crystal, symmetry, theory, E_form [eV atom⁻¹]
ordered Ti₃In₀.₅Ga₀.₅, "P6̄m2, no. 187", GGA-PBEsol, -0.25